First-principles data

Crystal	Symmetry	Functional	Result
Zn6Ce2Ge3	P-62m, hexagonal	DFT-r2SCAN	interband ε_2 at 3 eV 22; interband ε_2 at 5 eV 9.0
CuFeTi2	Fm-3m, cubic	DFT-r2SCAN	interband ε_2 at 0.5 eV 33; interband ε_2 at 0.75 eV 30; interband ε_2 at 1 eV 33; interband ε_2 at 1.25 eV 23; interband ε_2 at 1.5 eV 17; interband ε_2 at 2 eV 14